Calculated properties

r²SCAN+rVV10 predicts that a PrMg2 (110) (Fd-3m)/SiO2 (100) (I-42d) stack has a shortest interfacial contact distance of 1.98 Å.

r²SCAN+rVV10 gives a Pt2Si3 (0001) (P63/mmc)/ZnSnP2 (110) (I-42d) stack a shortest interfacial contact distance of 2.35 Å and an interfacial dipole shift of -0.36 eV.

r²SCAN+rVV10 predicts that a MgAu (110) (Pm-3m)/AlF3 (01-12) (R-3c) stack has a shortest interfacial contact distance of 1.92 Å and an interfacial dipole shift of -1.72 eV.

r²SCAN+rVV10 predicts that a NbAs2 (001) (C2/m)/HfGeTe4 (010) (Cmc21) stack has a shortest interfacial contact distance of 2.67 Å and an interfacial dipole shift of -0.38 eV.

r²SCAN+rVV10 gives Fm-3m Rh(110) on F-43m InSb(110) a shortest interfacial contact distance of 2.62 Å and an interfacial dipole shift of 0.20 eV.

r²SCAN+rVV10 gives Pm-3m LaPd3(110) on F-43m ZnS(110) a shortest interfacial contact distance of 2.34 Å and an interfacial dipole shift of -0.73 eV.

r²SCAN+rVV10 gives a Ti (10-11) (P63/mmc)/ZnSnAs2 (110) (I-42d) stack a shortest interfacial contact distance of 2.48 Å and an interfacial dipole shift of -0.73 eV.

r²SCAN+rVV10 gives Fm-3m TbTe(100) on P63cm GdInO3(10-10) a shortest interfacial contact distance of 2.08 Å and an interfacial dipole shift of 0.39 eV.

r²SCAN+rVV10 predicts that Pa-3 PdSb2(110) on I-43d Th3Sb4(110) has a shortest interfacial contact distance of 2.59 Å and an interfacial dipole shift of 0.16 eV.

r²SCAN+rVV10 predicts that a Ta2C (01-11) (P-3m1)/YScO3 (001) (Pnma) stack has a shortest interfacial contact distance of 1.98 Å and an interfacial dipole shift of 1.69 eV.

r²SCAN+rVV10 gives a RuAl (110) (Pm-3m)/Hf2N2S (01-11) (P-3m1) stack a shortest interfacial contact distance of 2.03 Å and an interfacial dipole shift of 0.65 eV.

r²SCAN+rVV10 predicts that I4/mmm MoSi2(001) on P3121 B2O3(01-11) has a shortest interfacial contact distance of 1.68 Å and an interfacial dipole shift of 0.30 eV.

r²SCAN+rVV10 predicts that a TaB (111) (Cmcm)/Ge2As2Te5 (0001) (P-3m1) stack has a shortest interfacial contact distance of 2.33 Å and an interfacial dipole shift of 0.11 eV.

r²SCAN+rVV10 predicts that Pm-3m LaZn(110) on F-43m HoAuSn(110) has a shortest interfacial contact distance of 2.60 Å and an interfacial dipole shift of -0.89 eV.

r²SCAN+rVV10 gives Pm-3m CuAu3(110) on P-4m2 Si3Ge(112) [diamond structure (110)] a shortest interfacial contact distance of 2.43 Å and an interfacial dipole shift of -0.11 eV.

r²SCAN+rVV10 gives a Ti5Si4 (100) (P41212)/BaZnOS (110) (Cmcm) stack a shortest interfacial contact distance of 1.74 Å and an interfacial dipole shift of 0.83 eV.